Computed values

Task: estimate the r2SCAN result for CuSbTe (space group No. 198).
Answer: ħω_p 2.59 eV, Fermi-surface rms average of vF 3.32 ×10⁵ m/s and product of electrical resistivity ρ and carrier mean free path λ 25.9 ×10⁻¹⁶ Ω m²